Computed values

When Hf2ZrRh3 (P4/mmm) is calculated with r²SCAN, the bare plasma frequency ωpl is 4.49 eV, the rms Fermi velocity ⟨v_F²⟩^(1/2) is 4.10 ×10⁵ m/s, the electrical resistivity times electron MFP is 11.1 ×10⁻¹⁶ Ω m², the minimum plasma energy ħω_p is 3.26 eV, the maximum plasma frequency is 5.00 eV and the best-axis ρλ is 9.42 ×10⁻¹⁶ Ω m². We ran r²SCAN+rVV10 on rhombohedral SrLaTe2 (R-3m, rhombohedral) and found that its product of resistivity and electron mean free path along the least favourable axis is 29.1 ×10⁻¹⁶ Ω m². When orthorhombic CaCrNb2N4 (Cmcm, orthorhombic) is calculated with r²SCAN, the E_form is -1.13 eV per atom. When Mn(C4H4N2)2(SeCN)2 (C2/m) is calculated with r²SCAN+rVV10, the ⟨q_Bader⟩(Mn) is 1.54 e, the ⟨q_Bader⟩(C) is 0.59 e, the ⟨q_Bader⟩(N) is -1.38 e, the ⟨q_Bader⟩(H) is 0.11 e and the ⟨q_Bader⟩(Se) is -0.01 e.